## HgZn<sub>3</sub>Se<sub>2</sub>Te<sub>2</sub> (P3m1), +1.5% uniaxial strain along [11-20]
N12 results
atomic volume: 27 Å³ per atom

## rutile WO<sub>2</sub>, +1% biaxial strain in the (100) plane, other dimensions held
HSE06 hybrid DFT results
theoretical band gap E<sub>g</sub>: 0.0 eV

## LiSc3Pd4 (Im-3m)
PET-OMAD-S (machine-learned potential) results
bulk modulus: 102 GPa

## Cs2ZnCl2Br2 (I4/mmm)
HSE06 hybrid DFT results
bulk modulus: 14 GPa

## Ti<sub>3</sub>Ni<sub>2</sub>Zn<sub>3</sub> (P-62m)
DFT (PBEsol) results
C<sub>33</sub>: 181.3 GPa
C<sub>44</sub>: 63.28 GPa
Poisson's ratio (Voigt–Reuss–Hill average): 0.320
polycrystalline P-wave velocity: 5.620 km s⁻¹
transverse wave speed c<sub>T</sub> in a polycrystalline solid: 2.890 km s⁻¹
Debye temperature Θ<sub>D</sub> from the average sound velocity: 399.8 K

## WC-type ZrSe
DFT (PBEsol) results
atomic volume: 19 Å³ per atom

## Cs<sub>3</sub>NaAuI<sub>2</sub>Cl (Pm)
DFT (PBEsol) results
atomic volume: 46 Å³ per atom

## ScZrP<sub>2</sub> (R-3m)
r2SCAN meta-GGA results
lowest optical phonon frequency at Γ (imaginary shown as negative): 172.6 cm^-1